First-principles data

Hf3Cu4 (space group I4/mmm, tetragonal) by r²SCAN (remark: the magnetic order is undecided) → magnetization M 0.04 μB/atom
half-Heusler YNiBi (space group F-43m) by r²SCAN → shear elastic modulus 55 GPa, Young's modulus 136 GPa